DFT-LDA gives the TaNbCN(010) surface (Cm) (slab thickness = 9.0 Å) a workfunction of 4.42 eV. GGA-PBEsol predicts that the (001) surface of CrSi (P213) (9.1 Å film) (remark: doubtful) has a workfunction of 4.43 eV. Measurements on CrSi (P213) find a work function of 3.47 eV (298 K). GGA-PBE gives the TiTaO$_4$(100) surface (I$\bar{4}$m2) (slab thickness = 5.9 Å) a workfunction of 3.47 eV. GGA-PBEsol gives the Ti$_4$CN(100) surface (I$\bar{4}$m2) (slab thickness = 6.2 Å) a workfunction of 3.55 eV. SCAN gives a two-dimensional structure of Sn$_2$AsPCl$_2$ (Pm) (3 monolayers) (remark: doubtful) a workfunction of 4.14 eV. GGA-PBEsol gives the CrB-type YGe(010) surface (slab thickness = 5.4 Å) a workfunction of 2.67 eV. GGA-PBE gives the (110) surface of Ti3NbN4 (P4/mmm) (6.5 Å film) a workfunction of 2.87 eV. GGA-PBE gives the (11-20) surface of HfZrC2 (R-3m) (6.6 Å film) a workfunction of 3.20 eV. PW91 predicts that the PdNiGe$_2$(100) surface (Pmn2$_1$) (slab thickness = 5.4 Å) has a workfunction of 4.30 eV. DFT-LDA gives the GaAl$_2$(100) surface (C2/m) (slab thickness = 21.0 Å) a workfunction of 4.11 eV. PBE+D3(BJ) gives the B1 cadmium oxide(001) surface (slab thickness = 16.7 Å) a workfunction of 5.03 eV. GGA-PBE predicts that the FeW$_3$(110) surface (Fm$\bar{3}$m) (slab thickness = 8.7 Å) has a workfunction of 4.80 eV. PW91 gives the orthorhombic Ni$_3$Sn$_2$(001) surface (slab thickness = 12.3 Å) a workfunction of 4.40 eV. DFT-LDA predicts that a two-dimensional structure of 1T-PtSSe (3 monolayers) (remark: doubtful) has a workfunction of 4.64 eV. rev-vdW-DF2 predicts that a two-dimensional structure of TiSn$_2$Se$_6$ (R$\bar{3}$) (2 monolayers) has a workfunction of 6.09 eV. r²SCAN gives the TaRu$_3$(111) surface (Pm$\bar{3}$m) (slab thickness = 4.5 Å) a workfunction of 4.71 eV. PBE+SOC gives the Nb$_2$GeSe(100) surface (Imm2) (slab thickness = 6.9 Å) a workfunction of 4.36 eV. GGA-PBE gives the IrPtO$_4$(100) surface (P$\bar{4}$2$_1$m) (slab thickness = 9.1 Å) a workfunction of 6.66 eV. SCAN predicts that a (001) surface slab of tantalum carbide (TaC) (approx. thickness 9 Å, Ti instead of the outermost Ta) has a workfunction of 4.03 eV. GGA-PBEsol gives the CaSc$_2$CO$_2$(100) surface (I4/mmm) (slab thickness = 5.9 Å) a workfunction of 2.53 eV. GGA-PBE gives the FeNiB$_2$(010) surface (Pmc2$_1$) (slab thickness = 3.9 Å) (remark: doubtful) a workfunction of 5.24 eV. GGA-PBEsol predicts that a sheet of CoCl2 has a workfunction of 5.97 eV. GGA-PBEsol predicts that the (11-20) surface of PtCuAl4 (R-3m) (4.1 Å film) has a workfunction of 4.56 eV. GGA-PBEsol gives the MnCoNi(11$\bar{2}$0) surface (P3m1) (slab thickness = 4.9 Å) (remark: doubtful) a workfunction of 4.37 eV. DFT-LDA gives the Au$_3$CuSn$_4$(100) surface (C2/m) (slab thickness = 5.4 Å) a workfunction of 4.44 eV. GGA-PBE gives an antimony dopant on a sulfur site in a sheet of tungsten disulfide (WS$_2$) (biaxial ε$_∥$ = -2%, doping level 1 in 24) (remark: doubtful) a workfunction of 5.42 eV. r2SCAN+rVV10 predicts that the TiNiSi$_2$(100) surface (Pmn2$_1$) (slab thickness = 5.7 Å) has a workfunction of 4.53 eV. DFT-LDA gives an arsenic dopant on a sulfur site in a sheet of W$_2$Se$_3$S (with 25% arsenic) (remark: doubtful) a workfunction of 5.39 eV. PBE+D3 predicts that a two-dimensional structure of Sr$_2$CuO$_2$I$_2$ (I4/mmm) (layer number N = 1) has a workfunction of 5.97 eV. RPBE gives the Ni$_2$InSb(100) surface (Pmn2$_1$) (slab thickness = 5.7 Å) a workfunction of 4.13 eV. r²SCAN gives the ZrTiGe$_2$Si$_2$(100) surface (C2) (slab thickness = 4.4 Å) a workfunction of 4.11 eV. DFT-LDA gives a (001) film of InAs (about 14 Å thick, with N for the outermost As) a workfunction of 4.86 eV.